Compound  Case  Method  Remark  Apparent activation energy relative to the gas-phase reactant [eV]
reaction N2H4* → 2 NH2* on Mo(110) precovered with 1.1 PhMe per nm²  periodic surface cell of 1.75 square nanometres  RPBE//rev-vdW-DF2  any barrier to entering the layer is left out  -0.40
the reaction Rh(acac)(cod)* → Rh(CH3C(O)CHC(CH2)O)(cod)* + H* on Rh(111) precovered with 5.1 O per nm²  1.57 nm² cell, acac: acetylacetonate, cod: 1,5-cyclooctadiene  optB88-vdW//rev-vdW-DF2  the same calculation in rev-vdW-DF2 missed its lab check on clean surfaces' barriers; any barrier to entering the layer is left out  -1.37
elementary step SiHF$_3$* + * → SiHF$_2$* + F* on Pt(111)  -  RPBE//rev-vdW-DF2  it probably has a faster way to split; DFT didn't follow the whole path  1.61
SiH$_3$CH$_3$(ads) → CH$_3$(ads) + SiH$_3$(ads) on NbSi$_2$(10-12) (Si termination, Si precoverage 13.7 nm⁻²)  periodic surface cell of 1.53 square nanometres  RPBE//rev-vdW-DF2  the layer has a lower arrangement that the search missed  2.09